We ran r2SCAN on the 197Au Mössbauer resonance in PtAuTeO6 (C2/c) and found that its electric quadrupole splitting at the gold nucleus is -1.39 mm/s, its Au-site Vzz is -12.6 ×10²¹ V/m² and its EFG asymmetry (Au) is 0.47.
We ran r2SCAN with HSE06 band edges on v_{W} in Ba3W2O9 (R-3c) (in the growth that favours it most) and found that its formation energy at the VBM for charge state +4 is 0.39 eV, its formation energy at the VBM for charge state +3 is 1.08 eV, its formation energy at the VBM for charge state +2 is 2.04 eV, its formation energy at the VBM for charge state +1 is 3.40 eV, its formation energy at the VBM for charge state 0 is 5.11 eV and its formation energy at the VBM for charge state -1 is 7.19 eV.